Calculated properties

- gaseous SiMe2(OiPr), name: isopropoxodimethylsilicon: G0W0@ωB97X-D3(BJ)//ωB97X-D3(BJ) (remark: not checked against measurements) binding energy of occupied level 19 (counted from the highest, with levels of like energy grouped) 22.7 eV, binding energy of occupied level 20 (counted from the highest, with levels of like energy grouped) 24.7 eV, binding energy of occupied level 21 (counted from the highest, with levels of like energy grouped) 30.7 eV
- gaseous Zr(NH2)(NMe2)2, name: amidobis(dimethylamido)zirconium: G0W0@ωB97X-D3(BJ)//ωB97X-D3(BJ) (remark: not checked against measurements) binding energy of occupied level 19 (counted from the highest, with levels of like energy grouped) 34.5 eV, binding energy of occupied level 20 (counted from the highest, with levels of like energy grouped) 35.6 eV